First-principles data

Formula & Symmetry & Case & Theory & Aluminum-27 nuclear quadrupole coupling eQV_zz/h [MHz] & Integrated spin magnetization in the atom's Voronoi volume [electrons] \\
\hline
wurtzite AlN & P63mc & Mg on Al's site next to Zn on Al's site, charge -1, spin 1/2, about Cs symmetry, nucleus: Al with 4 N at 1.85 to 1.91 Å, 2.97 Å from the atom with the most spin & PBEsol on HSE06 geometries & -4.06 & -0.002 \\
α-Al$_2$O$_3$ & #167 & Mo at the Al position (Mo$_{\mathrm{Al}}$), charge +2, spin 1/2, about C1 symmetry, nucleus: Al with 6 O at 1.83 to 2.00 Å, 3.58 Å from the atom with the most spin & DD-PBE0 on HSE06 geometries & 3.26 & 0.005 \\